Calculated properties

We ran rev-vdW-DF2 on the band of the O-H stretch of weakly hydrogen-bonded OH bonded to Si (the higher in wavenumber of 2 such; 2 modes per cell) at the reacting site before the step O-H* + Hf(NEtMe)4 → O-Hf(NEtMe)3* + HNEtMe on hydroxylated (101) face of α-cristobalite SiO2 with 4.9 OH nm⁻² present as single silanols (cell area 1.6 nm²) (remark: such values missed their lab check in r2SCAN+rVV10) and found that its ω_harm (intensity-weighted mean) is 3622 cm^-1.
We ran RPBE at r2SCAN's lattice on the Fe-Mg pair (Fe_Ga–Mg_Ga) in hexagonal GaN (charge -1, Cs symmetry, local vibrational mode: the 2nd highest of 3, in a phonon gap) (remark: its lab check passed, but had no case like this) and found that its mode frequency (harmonic) is 362 cm^-1.
We ran rev-vdW-DF2 on the band of the skeletal bend at CH bonded to two C and Hf (mixed with the antisymmetric Hf-C stretch of CH bonded to two C and Hf; skeletal bend at C bonded to three C and Hf; the 3rd highest in wavenumber of 3 such; one mode per cell) at the reacting site after the step Si-H* + Hf(MeCp)2Me(OMe) → Si-Hf(MeCp)2(OMe)* + CH4 on Si(100)-(2×1), with one H on each dimer atom (1.2 nm² cell) (remark: the product may have lower forms) and found that its harmonic normal-mode frequency is 357 cm^-1.
We ran HSE06 at r2SCAN's lattice on the vacancy-H pair (V_O–H_i) in ferroelectric orthorhombic HfO2 (charge -3, at a 3-fold site of O, C1 symmetry, local vibrational mode: the highest of 3) (remark: the structure may be metastable in r2SCAN) and found that its mode frequency (harmonic) is 1847 cm^-1.